Compound  Case  Method  Remark  Result
slab of Pca2_1 Hf0.5Zr0.5O2(111) in contact on both sides with the (111) surface of short-circuited rhodium electrodes  10 cation layers, ordered alloy, fcc Rh strained to match the film, abrupt interfaces, single domain, polarization referenced to cubic fluorite, layers numbered along the polarization direction  r²SCAN+rVV10  not checked against measurements  average Bader charge of the cations in cation plane 7 2.67 e; average Bader charge of the cations in cation plane 8 2.67 e; average Bader charge of the cations in cation plane 9 2.67 e; average Bader charge of the cations in cation plane 10 2.54 e
a shorted capacitor of polar (Pca21) Hf0.5Zr0.5O2 (001) between W(110) electrodes  8 cation planes thick, ordered alloy, bcc W strained to fit the film, abrupt single-domain model, polarization counted from cubic fluorite, with V in place of all the outermost cations and 1/2 O added for each outermost cation at its top interface, polarized toward the top interface, planes counted from the interface that the polarization points away from  r²SCAN+rVV10  not checked against measurements  average Bader charge of the cations in cation plane 7 2.66 e; average Bader charge of the cations in cation plane 8 1.82 e